Computed values

PBE predicts that neutral V_Ga (site 3 of 3) in a sheet of AlGa5Se6 (36-atom cell) has a net μ_spin per cell of 1 μ_B and a largest atomic spin magnetic moment of 0.112 μ_B. SCAN gives Sb_Si in Ge3Si3N8 (P-6) (1 in 6) (remark: doubtful: the moment doesn't fit the electron count, so bands are partly filled on this k-mesh) a net μ_spin per cell of 0.500 μ_B and a largest atomic spin magnetic moment of 0.103 μ_B. PBEsol predicts that a neutral In vacancy in Sc2AlInN4 (Pmm2) (under -1.6% of biaxial strain in the (001) plane (on the ordered crystal's own axes), 32-atom cell) (remark: doubtful: the moment doesn't fit the electron count, so bands are partly filled on this k-mesh) has a net μ_spin per cell of 1.149 μ_B and a largest atomic spin magnetic moment of 0.124 μ_B. r²SCAN gives Bi_Sn in vacancy-ordered double perovskite rubidium hexachlorostannate(IV) (1 in 4) a net μ_spin per cell of 1 μ_B and a largest atomic spin magnetic moment of 0.134 μ_B. MS2 predicts that Ga substituting for Si (site 3 of 3) in HfSiC2 (P3m1) (1 in 9) (remark: doubtful: the moment doesn't fit the electron count, so bands are partly filled on this k-mesh) has a net μ_spin per cell of 0.724 μ_B and a largest atomic spin magnetic moment of 0.061 μ_B. PBEsol predicts that C substituting for N in Si2N2O (Cmc21) (1 in 12) has a net μ_spin per cell of 1 μ_B and a largest atomic spin magnetic moment of 0.387 μ_B. PBE predicts that a neutral Cd vacancy in a sheet of CdBr2 (36-atom cell) has a net μ_spin per cell of 2 μ_B and a largest atomic spin magnetic moment of 0.139 μ_B. PBE gives neutral H_i in Si6GeC5 (P31m) (36-atom cell) a net μ_spin per cell of 0.926 μ_B and a largest atomic spin magnetic moment of 0.084 μ_B. PBE gives neutral V_Ge in tetragonal germanium oxide (24-atom cell) a net μ_spin per cell of 3.94 μ_B and a largest atomic spin magnetic moment of 0.507 μ_B. PBEsol predicts that a neutral N vacancy in willemite-II Si3N4 (I-43d) (28-atom cell) has a net μ_spin per cell of 0.999 μ_B and a largest atomic spin magnetic moment of 0.092 μ_B. PBEsol predicts that neutral V_N (next to 3 Al and 1 Ga) in GaAl2N3 (P6_3mc) (48-atom cell) (remark: doubtful: the moment doesn't fit the electron count, so bands are partly filled on this k-mesh) has a net μ_spin per cell of 0.500 μ_B and a largest atomic spin magnetic moment of 0.045 μ_B. LDA (VWN) predicts that Co_Fe in B20 iron monosilicide (25% Co) (remark: doubtful: the moment doesn't fit the electron count, so bands are partly filled on this k-mesh) has a net μ_spin per cell of 1.944 μ_B and a largest atomic spin magnetic moment of 0.601 μ_B. PBE gives neutral V_Zn (next to 4 S) in Mg3Zn3S5Se (P3m1) (36-atom cell) (remark: doubtful: the moment doesn't fit the electron count, so bands are partly filled on this k-mesh) a net μ_spin per cell of 1.559 μ_B and a largest atomic spin magnetic moment of 0.208 μ_B. r²SCAN gives N_O (next to 1 W) in WMoO6 (P4cc) (1 in 24) a net μ_spin per cell of 1 μ_B and a largest atomic spin magnetic moment of 0.538 μ_B. LDA gives neutral V_Sc in ScAlO3 (scandium orthoaluminate) (R-3) (40-atom cell) a net μ_spin per cell of 2.999 μ_B and a largest atomic spin magnetic moment of 0.330 μ_B. LDA gives N_Se (site 3 of 3) in Mo2Se3Te (P3m1) (under -1.5% of biaxial strain in the (0001) plane, 1 in 12) (remark: doubtful) a net μ_spin per cell of 0.000 μ_B and a largest atomic spin magnetic moment of 0.000 μ_B. optB88-vdW gives Mn substituting for Zn in CdHgZnS3 (P3m1) (under +2% of biaxial strain in the (0001) plane (on the ordered crystal's own axes), 1 in 4) a net μ_spin per cell of 5 μ_B and a largest atomic spin magnetic moment of 4.520 μ_B. PBE predicts that Ag_Zn (4-fold site) in Zn2Mn3O8 (P6_3mc) (1 in 4) has a net μ_spin per cell of 17 μ_B and a largest atomic spin magnetic moment of 2.772 μ_B. r²SCAN predicts that As_Te (next to 3 Bi and 3 Sb) in a sheet of GeBiSbTe4 (25% As) (remark: doubtful) has a net μ_spin per cell of 0.131 μ_B and a largest atomic spin magnetic moment of 0.022 μ_B. LDA+U gives Cd_Co in CoCO3 (cobaltous carbonate) (R-3c) (1 in 8) (remark: not the ground state) a net μ_spin per cell of 21 μ_B and a largest atomic spin magnetic moment of 2.665 μ_B. LDA gives As_O (next to 2 Si) in GeSi3O8 (P-4) (1 in 16) a net μ_spin per cell of 1 μ_B and a largest atomic spin magnetic moment of 0.323 μ_B. PBE predicts that a neutral Si vacancy (site 3 of 3) in SnSi3CGe3 (P1) (32-atom cell) (remark: doubtful: the moment doesn't fit the electron count, so bands are partly filled on this k-mesh) has a net μ_spin per cell of 0.716 μ_B and a largest atomic spin magnetic moment of 0.144 μ_B. r²SCAN gives neutral V_Si (site 2 of 5) in GeSi5N8 (Pm) (28-atom cell) a net μ_spin per cell of 4 μ_B and a largest atomic spin magnetic moment of 0.740 μ_B. PBE+D3(BJ) gives In_Sn in a sheet of SnO2 (tin(IV) oxide) (8.33% In) a net μ_spin per cell of 1 μ_B and a largest atomic spin magnetic moment of 0.158 μ_B.